DFT results

ZrCuGa2 (P4/mmm, tetragonal) by phonons alone in r2SCAN, at 300 K → mean free path of electrons at 300 K in r2SCAN 9.5 nm
NiH (P6_3/mmc, hexagonal) by phonons alone in r2SCAN, at 300 K → mean free path of electrons at 300 K in r2SCAN 13.3 nm
VP (P-6m2, hexagonal) by phonons alone in r2SCAN, at 300 K → mean free path of electrons at 300 K in r2SCAN 13.3 nm
MgTi4C2S (P-6m2, hexagonal) by phonons alone in r2SCAN, at 300 K → mean free path of electrons at 300 K in r2SCAN 10.8 nm
Tl2Sb (P-62m, hexagonal) by phonons alone in r2SCAN, at 300 K → mean free path of electrons at 300 K in r2SCAN 2.7 nm
CsCl-type YbZn by phonons alone in r2SCAN, at 300 K → mean free path of electrons at 300 K in r2SCAN 11.4 nm
CaAg2 (Fd-3m, cubic) by phonons alone in r2SCAN, at 300 K → mean free path of electrons at 300 K in r2SCAN 11.4 nm
TiWTc2 (Fm-3m, cubic) by phonons alone in r2SCAN, at 300 K → mean free path of electrons at 300 K in r2SCAN 31.7 nm
Zr2Ga3 (Fdd2, orthorhombic) by phonons alone in r2SCAN, at 300 K → mean free path of electrons at 300 K in r2SCAN 5.5 nm
Mg2Rh (I4/mmm, tetragonal) by phonons alone in r2SCAN, at 300 K → mean free path of electrons at 300 K in r2SCAN 22.6 nm
Mg2Rh4TlSn (P4/mmm) by phonons alone in r2SCAN, at 300 K → mean free path of electrons at 300 K in r2SCAN 55.0 nm
Hf2S (P6_3/mmc, hexagonal) by phonons alone in r2SCAN, at 300 K → mean free path of electrons at 300 K in r2SCAN 6.0 nm
YAuSi (P-6m2, hexagonal) by phonons alone in r2SCAN, at 300 K → mean free path of electrons at 300 K in r2SCAN 5.6 nm
NiAl5 (I4/mcm, tetragonal) by phonons alone in r2SCAN, at 300 K → mean free path of electrons at 300 K in r2SCAN 14.3 nm
SrRh2P2 (I4/mmm, tetragonal) by phonons alone in r2SCAN, at 300 K → mean free path of electrons at 300 K in r2SCAN 4.0 nm
K2H (P-3m1) by phonons alone in r2SCAN, at 300 K → mean free path of electrons at 300 K in r2SCAN 42.0 nm